crystal; symmetry; system; functional; remark; result; measured
hexagonal magnesium nitride; P6_3/mmc, no. 194; -; MACE-MPA-0 (machine-learned potential); -; V/N 12.7 Å³/atom; -
tetragonal RbLiMgSe2; I-4m2, no. 119; -; DFT-PBEsol; without LO-TO splitting; highest-frequency Γ mode without LO–TO splitting 371 cm^-1; -
Pt5GaP; P4/mmm; -; DFT-PBEsol; without LO-TO splitting; highest-frequency Γ mode without LO–TO splitting 361 cm^-1; -
monoclinic ordered RbAu3Se1.5S0.5; Cm, no. 8; -; RS-DDH; -; computed bandgap energy 2.04 eV; -
monoclinic SrCa5O6; C2/m, no. 12; -; DFT-r2SCAN; -; "unit cell dimension a 5.954 Å; unit cell dimension b 10.31 Å; c lattice constant 5.949 Å; mass density 3.703 g cm⁻³; mean nearest-neighbour distance 2.378 Å; lattice parameter β (conventional cell) 109.5 deg"; -
NaLi2Tl2Br5; Cm; -; DFT-r2SCAN; -; ΔHf -1.51 eV per atom; -
orthorhombic Li2PdO2; Immm, no. 71; -; PET-OMat-S (machine-learned potential); -; "lattice thermal conductivity (κxx + κyy + κzz)/3 at 300 K 15.92 W/m-K; average κL at 300 K (isotopically pure) 16.43 W/m-K"; -
Au3C; R-3m; -; DFT-PBEsol; -; B0 132 GPa; -
tetragonal MgY2SiO6; I4/m, no. 87; -; DFT-HSE06; -; computed minimum direct band gap 5.391 eV; -
trigonal CrNiSe2; P-31m, no. 162; -; N12; not the ground state; V/N 15.2 Å³/atom; -
Ge5Sn3; R3m; -; rev-vdW-DF2; -; computed bandgap energy 0.00 eV; -
tetragonal Ba3Ca2Bi2O2; P-4m2, no. 115; -; MACE-MPA-0 (machine-learned potential); without LO-TO splitting; highest-frequency Γ mode without LO–TO splitting 333 cm^-1; -
monoclinic Cs2KAg3C6; C2/m, no. 12; -; PBEsol+SOC; doubtful: it includes the strain energy of another functional's geometry; ΔHf 0.44 eV per atom; -
rhombohedral CaCu4As2; R-3m, no. 166; +2.25% shear strain between [0001] and [1-100]; DFT-r2SCAN; -; "D(E) averaged from about 0.2 eV below to about 0.2 eV above EF 0.188 states/eV per atom; E_strained − E_unstrained 0.523 meV/atom; tangential stress 0.486 GPa"; -
cubic YNi; Pm-3m, no. 221; on the lattice of YPt; WC; -; net magnetization 0.00 Bohr magnetons per atom; -
BaCaZnBi2; Cmc21; +0.5% biaxial strain in the (001) plane; DFT-HSE06; -; computed minimum direct band gap 0.492 eV; -
cubic Ca4Au; Pm-3m, no. 221; on the lattice of Ca4Ni; DFT-PBEsol; -; "λe-ph 0.146; mean free path le of conduction electrons at 300 K 15.00 nm"; -
orthorhombic ordered Mo0.5W1.5IrCu; C222, no. 21; -; vdW-DF-C09; -; D(E) averaged from about 0.4 eV below to about 0.4 eV above EF 0.920 states/eV per atom; -
rhombohedral Mg2HgI4; R-3m, no. 166; -; vdW-DF2; -; computed bandgap energy 3.02 eV; -
orthorhombic YGaAl2N4; Pmm2, no. 25; -; DFT-PBEsol; -; εs 11.1; -
SrAgAuAl3; P63/mmc; -; DFT-PBEsol; -; "D(E) averaged from about 0.4 eV below to about 0.4 eV above EF 0.310 states/eV per atom; GH 47.28 GPa; Young's modulus (Voigt–Reuss–Hill average) 119.2 GPa; frequency of the highest optical mode at Γ in the computed cell 371.2 cm^-1; enthalpy of mixing ΔH_mix from the P6/mmm end members SrAg2Al3 and SrAu2Al3 0.371 meV/atom; Poisson's ratio (Hill) 0.261"; -
Mo3Ru; Immm; -; DFT-HSE06; -; "D(E) averaged from about 0.2 eV below to about 0.2 eV above EF 0.682 states/eV per atom; average Fermi velocity 5.471 10⁵ m/s"; -
Y2Cu2Ga; Cmmm; -; DFT-PBEsol; without LO-TO splitting; highest-frequency Γ mode without LO–TO splitting 212 cm^-1; -
trigonal TiMoC; P31m, no. 157; -; DFT-r2SCAN; -; "unit cell dimension a 5.215 Å; c lattice constant 4.783 Å; mass density 6.892 g cm⁻³; mean nearest-neighbour distance 2.108 Å"; -
rhombohedral In2Ga5Sb7; R3m, no. 160; -; DFT-r2SCAN; -; "mass density 5.537 g cm⁻³; mean nearest-neighbour distance 2.677 Å; unit cell dimension a 4.422 Å; c lattice constant 76.01 Å; mean distance between the antimony site and the 4 closest atoms 2.711 Å"; -
rhombohedral ordered Sc0.5In0.5N; R3m, no. 160; -; MACE-MPA-0 (machine-learned potential); -; ΔHf -0.78 eV per atom; -
tetragonal V3Al; P4/mmm, no. 123; -2.4% biaxial strain in the (100) plane; MACE-MPA-0 (machine-learned potential); -; lowest optical-branch frequency at the BZ center (negative for an imaginary mode) 144.1 cm^-1; -
stannite copper cadmium germanium selenide; -; -1.2% biaxial strain in the (001) plane; evGW0@r2SCAN; -; computed bandgap energy 0.45 eV; unstrained Cu2CdGeSe4 (α, stannite type, I-42m): band gap 1.2 eV
BaLaTe2; C2/m; -; DFT-r2SCAN; -; V/N 38.4 Å³/atom; -
GeTiO4; Cmmm; -; DFT-PBEsol; -; V/N 9.9 Å³/atom; -
monoclinic Ba4Tl3InAs4; Cm, no. 8; -; PET-OMat-S (machine-learned potential); -; B0 29 GPa; -
tetragonal NbVF6; I4/mmm, no. 139; -; DFT-PBEsol; -; "unit cell dimension a 5.642 Å; c lattice constant 7.915 Å; mass density 3.398 g cm⁻³; mean nearest-neighbour distance 1.980 Å; shortest F–X distance (X in the first shell) 1.972 Å; largest F–ligand distance in the first coordination shell 2.005 Å"; -